Simulation summary

Crystal & Symmetry & System & Method & r2SCAN Boltzmann-transport lattice thermal conductivity κ_l along the best-conducting direction at 300 K [W/m·K] & κ_L (avg., isotopically pure, 300 K, r2SCAN-BTE) [W/m·K] & Proportion of heat-carrying phonon scattering due to four-phonon interactions in an r2SCAN BTE calculation at 300 K [%] & Λ_50 at 300 K (phonon BTE, r2SCAN) [nm] & BTE-calculated LTC along the a axis at 300 K using r2SCAN [W/m·K] & Lattice thermal conductivity along the b axis at 300 K (BTE, r2SCAN) [W/m·K] \\
\hline
orthorhombic GaOs2ReGe4 & Pnn2, No. 34 & temperature: 300 & DFT (r2SCAN) & 2.45 & 2.12 & 6.8 & 25.5 & 2.21 & 2.45 \\
wurtzite Ge0.5Si0.5 & - & temperature: 300 & DFT (r2SCAN) & 118.49 & 158.77 & 12.2 & 736.7 & 118.49 & 118.49 \\